First-principles data

According to DFT (LDA), lead incorporated on the titanium sublattice in Ti-Ni compound Ti$_{3}$Ni$_{4}$ (#148) (site fraction 1/12) (remark: doubtful: the cells may differ in a second way, such as a distortion that only some of them made, so their differences needn't come from the stated change) has a mean density of states in a window of roughly ±0.4 eV centred on E$_{F}$ of 0.781 states/eV per atom. According to DFT-HSE06, ruthenium incorporated on the iridium sublattice in Zr-Ir compound Zr$_{5}$Ir$_{3}$ (#193) (site fraction 1/12) (remark: doubtful: it includes the strain energy of another functional's geometry) has an energy of substitution of 0.94 eV.